{"formula": "tausonite (SrTiO3)", "case": "-1.6% isotropic strain within the (001) plane", "xc": "PBE", "mass density [g cm⁻³]": 5.087, "mean nearest-neighbour distance [Å]": 2.110, "shortest bond length from O to its first coordination sphere [Å]": 1.939, "largest O–ligand distance in the first coordination shell [Å]": 1.991, "out-of-plane strain normal to (001) [%]": 1.053, "experimental value": "unstrained SrTiO3 (Pm-3m): density = 5.12 g/cm³ (293 K)"}
{"formula": "InB5N6", "sg": "P-62m, hexagonal", "xc": "rev-vdW-DF2", "me* [m_0]": 0.38}
{"formula": "cubic perovskite RbZnF3", "xc": "GW (G0W0@PBE)", "calculated bandgap energy [eV]": 6.82}
{"formula": "ScAg2", "sg": "I4/mmm, tetragonal", "xc": "PET-OMat-S (machine-learned potential)", "remark": "without LO-TO splitting", "ω_max(Γ) [1/cm]": 203}
{"formula": "KLaTi2O6", "sg": "Amm2, orthorhombic", "case": "at 2 GPa", "xc": "PBE", "cell parameter a [Å]": 7.857, "b lattice parameter [Å]": 5.550, "unit-cell edge length c [Å]": 5.556, "mass density [g cm⁻³]": 5.068, "mean nearest-neighbour distance [Å]": 2.081, "shortest bond length from O to its first coordination sphere [Å]": 1.914}
{"formula": "YSc4InN6", "sg": "Cm, monoclinic", "xc": "r²SCAN+rVV10", "me* [m_0]": 0.32}
{"formula": "CoPd3Ge2Si2", "sg": "P4mm, tetragonal", "xc": "PET-OMat-S (machine-learned potential)", "G_Hill [GPa]": 52.31, "isotropic Young's modulus in the Voigt–Reuss–Hill (VRH) scheme [GPa]": 140.2, "elastic tensor component C11 [GPa]": 256.4, "elastic tensor component C12 [GPa]": 57.75, "elastic tensor component C13 [GPa]": 110.2, "elastic tensor component C33 [GPa]": 251.3}
{"formula": "TiTa2NbC4", "sg": "Cmmm, orthorhombic", "case": "+0.8% isotropic strain within the (001) plane", "xc": "MACE-MPA-0 (machine-learned potential)", "energy relative to the unstrained structure [meV/atom]": 2.898, "avg. in-plane stress (+ = tension) [GPa]": 5.214}